O_3≡Si• defect near the SiO2/Si(001) interface (model 2), 2.6 Å into the amorphous SiO2 from interface 1, total charge +1, reaction: Si-H + H on an anion → bare Si + H2 | HSE06 + transition-state theory with a kT/h prefactor (remark: one path at one site in one model; this method missed its lab check) | log10(k_rev/s⁻¹) with zero-point energy correction at 125 °C: 9.3 | log10(k_rev/s⁻¹) with zero-point energy correction at 400 °C: 11.0
near-interface dangling-bond defect on a Si atom bonded to three O atoms, in SiO2 on the polar (0001)/(000-1) surfaces of 4H-SiC, 4.6 Å into the amorphous SiO2 from interface 1, the Si face, (0001), of 4H-SiC against SiO2, total charge 0, reaction: Si-H + HCl → Si-Cl + H2 | r2SCAN+rVV10 + transition-state theory with a kT/h prefactor (remark: one path at one site in one model; the products have a lower arrangement; not checked against measurements) | log10(k_rev/s⁻¹) with zero-point energy correction at 125 °C: -16.6 | log10(k_rev/s⁻¹) with zero-point energy correction at 400 °C: -4.3